{"formula": "HfO₂(1̄11) (monoclinic, clean surface)", "case": "band of the antisymmetric deformation of CH3 bonded to N (8 modes per cell) at the reacting site after the step SiMe2(NMe2)2 → SiMe2(NMe2)* + NMe2*, simulation cell of 1.3 nm²", "xc": "rev-vdW-DF2", "remark": "such values missed their lab check in r2SCAN+rVV10; the product may have lower forms", "ω_harm (intensity-weighted mean) [cm^-1]": 1439}
{"formula": "hydroxylated α-cristobalite SiO₂(101) (single silanols, 4.9 OH/nm²)", "case": "band of the torsion of OH bonded to Si (one mode per cell) at the reacting site before the step Hf-O-H* + InMe3 → Hf-O-InMe2* + CH4 (earlier: HfCl4 binds at O-H and loses Cl as HCl, then H2O replaces the grafted group's Cl with OH, releasing HCl (three times)), simulation cell of 1.6 nm²", "xc": "PBEsol", "remark": "such values missed their lab check in r2SCAN+rVV10", "ω_harm [cm^-1]": 870}
{"formula": "Si(100)-(2×1), with one OH and one H on each dimer, and every OH on the same side of the row", "case": "band of the Si-O stretch of O bonded to Mo and Si (mixed with the Mo-O stretch of O bonded to Mo and Si; one mode per cell) at the reacting site before the step O-H* + O-MoO2Cl* → (O)2MoO2* + HCl (earlier: MoO2Cl2 binds at O-H and loses Cl as HCl), 1.2 nm² cell", "xc": "r2SCAN+rVV10", "ω_harm [cm^-1]": 559, "harmonic wavenumber after deuteration (H → D) [cm^-1]": 559}
{"formula": "α-Ge", "case": "silicon–fluorine defect pair (Si_{Ge}–Fᵢ), at the measured lattice, charge -1, C3v symmetry, local vibrational mode: the highest of 2, mainly a stretch of Si-F", "xc": "r2SCAN", "remark": "the cell may be too small; may depend on the cell's size and k-points", "harmonic vibrational wavenumber [cm^-1]": 454, "ω_harm (defect ²⁸Si → ³⁰Si) [cm^-1]": 448}
{"formula": "hydroxylated (001) face of monoclinic-phase ZrO₂ with bridge-bonded OH at an areal density of 7.5 nm⁻²", "case": "band of the O-H stretch of hydrogen-bonded OH bonded to two Zr (3 modes per cell) at the reacting site before the step O-H* + MoO2Cl2 → O-MoO2Cl* + HCl, simulation cell of 1.1 nm²", "xc": "PBEsol", "remark": "such values missed their lab check in r2SCAN+rVV10", "ω_harm (intensity-weighted mean) [cm^-1]": 3313}
{"formula": "(0001)-oriented β-Si₃N₄ with 6.0 OH and 6.0 NH surface species per nm²", "case": "band of the O-H stretch of hydrogen-bonded OH bonded to Si (one mode per cell) at the reacting site after the step O-H* + SiMe3(NMe2) → O-SiMe3* + HNMe2, simulation cell of 1.5 nm²", "xc": "PBEsol", "remark": "such values missed their lab check in r2SCAN+rVV10; the product may have lower forms", "ω_harm [cm^-1]": 3182}
{"formula": "Ir(111), with a quarter layer of O in fcc hollows (2×2)", "case": "band of the skeletal bend at CH bonded to two C and Ir (mixed with the skeletal bend at Ir bonded to two C and 9 Ir; bend of CH bonded to two C and Ir; the highest in wavenumber of 4 such; 2 modes per cell) at the reacting site after the step RuCp2 → Ru(C5H5)* + C5H5*, 1.0 nm² cell", "xc": "r2SCAN+rVV10", "remark": "such values missed their lab check in r2SCAN+rVV10; the product may have lower forms", "ω_harm (intensity-weighted mean) [cm^-1]": 784}
{"formula": "sapphire (Al₂O₃)", "case": "carbon–yttrium defect pair (C_{O}–Y_{Al}), charge +3, C1 symmetry, local vibrational mode: the highest of 2, mainly a stretch of O-C", "xc": "HSE06 at r2SCAN's lattice", "remark": "its lab check passed, but had no case like this", "harmonic vibrational wavenumber [cm^-1]": 1166}
{"formula": "clean Mo(110)", "case": "band of the antisymmetric Ta-Cl stretch of Cl bonded to Mo and Ta (mixed with the symmetric Mo-Cl stretch of Cl bonded to three Mo; one mode per cell) at the reacting site after the step TaCl5 → TaCl4* + Cl*, simulation cell of 1.1 nm²", "xc": "rev-vdW-DF2", "remark": "such values missed their lab check in r2SCAN+rVV10; the product may have lower forms", "ω_harm [cm^-1]": 303}
{"formula": "bare Ru(0001)", "case": "gain peak (mostly the antisymmetric deformation of CH3 bonded to N; the 3rd highest in wavenumber of 3 such) in the infrared difference spectrum (after less before, reacting groups only, field normal to the surface, 20 cm-1 line width) of the step Hf(NMe2)4 → Hf(NMe2)3* + NMe2*, 1.0 nm² cell", "xc": "r2SCAN+rVV10", "remark": "such values missed their lab check in r2SCAN+rVV10; the product may have lower forms", "ω_harm [cm^-1]": 1419}
{"formula": "wurtzite GaN", "sg": "P6₃mc", "case": "aluminum–vacancy defect pair (Al_{Ga}–V_{Ga}), charge -2, C1 symmetry, local vibrational mode: the highest of 5 found about its light atoms, mainly a stretch of N-Al", "xc": "HSE06 at r2SCAN's lattice", "harmonic vibrational wavenumber [cm^-1]": 851}
{"formula": "OH-terminated amorphous InGaZnO₄ (6.9 OH nm⁻²)", "case": "band of the bend of OH bonded to Ga and In (mixed with the bend of OH bonded to two Zn; the 3rd highest in wavenumber of 4 such; one mode per cell) at the reacting site after the step O-H* + WF6 → O-WF5* + HF, simulation cell of 1.2 nm²", "xc": "rev-vdW-DF2", "remark": "such values missed their lab check in r2SCAN+rVV10; one small patch, and a learned potential made the glass; the product may have lower forms", "ω_harm [cm^-1]": 856}